Calculated properties

| Crystal | Space group | System | Method | Remark | Formation energy [eV] |
|---|---|---|---|---|---|
| AlBAs2 | R3m | neutral Al monovacancy (site 2 of 2), pure-element reservoirs, 72-atom supercell | AM05 | doubtful: it includes the strain energy of another functional's geometry | 1.0 |
| ordered Hf0.5Ti0.5CoCuAl | P-4m2 | neutral Al monovacancy (8-fold site), pure-element reservoirs, 32-atom supercell | optPBE-vdW | doubtful: it includes the strain energy of another functional's geometry | 2.9 |
| RuRhAl12 | Amm2 | neutral Rh on the Ru site, pure-element reservoirs, 56-atom supercell | DFT-r2SCAN | - | 0.0 |
| Cd2Zn3S2Se3 | Imm2 | neutral S-on-Se antisite (next to 4 Zn), 30-atom cell, from the pure elements | DFT-r2SCAN | - | -0.2 |
| CuSbSe | Pnma | neutral Sb on the Se site, pure-element reservoirs, 24-atom supercell | mBEEF | doubtful: it includes the strain energy of another functional's geometry | 0.8 |
| ordered Sn0.8Ge0.2S0.9Se0.1 | P1 | neutral Ge on the S site (site 7 of 9), pure-element reservoirs, 40-atom supercell | DFT-PBEsol | - | 1.8 |
| ordered CaIrGe0.5Si0.5 | P4mm | neutral Ge monovacancy, pure-element reservoirs, 24-atom supercell | MACE-MPA-0 (machine-learned potential) | - | 2.7 |
| NiAgCu5 | I4mm | neutral Cu vacancy (site 4 of 5), 35-atom cell, from the pure elements | DFT-PBEsol | - | 1.1 |
| Sc4C2F | R-3m | neutral Sc monovacancy (6-fold site), pure-element reservoirs, 28-atom supercell | DFT-HSE06 | doubtful: it includes the strain energy of another functional's geometry | 2.5 |
| YPtSi | Pnma | neutral Pt-on-Si antisite, 24-atom cell, from the pure elements | DFT-HSE06 | doubtful: it includes the strain energy of another functional's geometry | 0.4 |
| ordered BaMg2Sn1.5Ge0.5 | P-4m2 | neutral Sn monovacancy (4-fold site), pure-element reservoirs, 30-atom supercell | r2SCAN+rVV10 | doubtful: it includes the strain energy of another functional's geometry | 0.9 |
| ScAgTe2 | R3m | neutral Te monovacancy (6-fold site), pure-element reservoirs, 28-atom supercell | SevenNet-0 (machine-learned potential) | - | 2.0 |
| SrAg6Zn6 | C2/m | neutral Zn on the Ag site (site 2 of 3), pure-element reservoirs, 26-atom supercell | DFT-PBEsol | - | 0.0 |
| Sn3Ge11 | R3m | neutral Ge monovacancy (site 7 of 11), supercell size: 42 atoms, chemical potential limit: Ge-rich | DFT-r2SCAN | - | 1.4 |
| Na2HOBr | P2_1/m | neutral Na monovacancy (4-fold site), pure-element reservoirs, 30-atom supercell | SevenNet-l3i5 (machine-learned potential) | - | 3.1 |
| BeCdHg6Se8 | P-42m | neutral Hg monovacancy (site 3 of 3), pure-element reservoirs, 32-atom supercell | DFT-PBEsol | - | 1.9 |